InGaZnO₄ with an amorphous structure, Ga atom (bonded to 4 O; 3.63 Å from the defect) at interstitial H (charge -1; as H on metal; nearest metals In at 1.7 Å, Ga at 1.9 Å, Ga at 2.9 Å, In at 3.4 Å and In at 3.5 Å)
functional: r²SCAN
remark: such values missed their lab check; a learned potential made the glass; usually not the lowest form at this charge
C_Q(⁷¹Ga): 16.0 MHz
η (EFG): 0.47

amorphous 1:3:2 indium-gallium-zinc oxide, Ga atom (bonded to 4 O; 3.69 Å from the defect) at an O vacancy (charge 0; the missing O was bonded to 2 In and 1 Ga; nearest metals In at 1.6 Å, Ga at 1.9 Å, In at 2.0 Å, Ga at 3.2 Å and Ga at 3.2 Å)
functional: r²SCAN
remark: such values missed their lab check; a learned potential made the glass
C_Q(⁷¹Ga): -16.3 MHz
η (EFG): 0.84

amorphous oxide of In and Ga in the atomic ratio 1:1, Ga atom (bonded to 4 O; 2.55 Å from the defect) at interstitial H (charge -1; as H on metal; nearest metals Ga at 1.6 Å, Ga at 2.5 Å, Ga at 2.5 Å, In at 2.9 Å and Ga at 3.2 Å)
functional: r²SCAN
remark: such values missed their lab check; a learned potential made the glass; usually not the lowest form at this charge
C_Q(⁷¹Ga): 17.6 MHz
η (EFG): 0.55

Ga₂O₃ with an amorphous structure, Ga atom (bonded to 4 O at 1.81 to 1.90 Å), quenched sample no. 3, free of defects
functional: HSE06 on r2SCAN geometries
remark: such values missed their lab check; a learned potential made the glass
C_Q(⁷¹Ga): -22.4 MHz

amorphous oxide of Ga and Zn in the atomic ratio 5:1, Ga atom (bonded to 4 O; 3.87 Å from the defect) (the lower in coupling of 2 such) at an O vacancy holding one H (charge -1; as H on metal; the missing O was bonded to 3 Ga; nearest metals Ga at 1.6 Å, Ga at 1.8 Å, Ga at 2.1 Å, Ga at 3.4 Å and Ga at 3.4 Å)
functional: LAK on r2SCAN geometries
remark: such values missed their lab check; a learned potential made the glass; metals trap two of the electrons, and in HSE06 such forms are almost never as stable as charge +1
C_Q(⁷¹Ga): 8.0 MHz

amorphous 1:2:1 indium-gallium-zinc oxide, Ga atom (bonded to 4 O; to 5 O without the defect; 2.38 Å from the defect) at an O vacancy (charge 0; the missing O was bonded to 3 Ga; nearest metals Ga at 1.6 Å, Ga at 1.8 Å, Ga at 2.4 Å, Zn at 2.7 Å and Ga at 3.5 Å)
functional: HSE06 on r2SCAN geometries
remark: such values missed their lab check; a learned potential made the glass; the sign means little, as η is near 1
C_Q(⁷¹Ga): -20.4 MHz